First-principles data

GGA-PBEsol predicts that grain boundary diffusion of Zr along the Σ3(111)[1-10] symmetric tilt boundary of fcc Al (remark: the same calculation in r2SCAN missed its lab check) has an E(substitutional Zr) − E(most stable Zr state there) of 0.00 eV and a ΔE(Zr_Al–V_Al) vs. the lowest-energy Zr configuration there of 0.60 eV.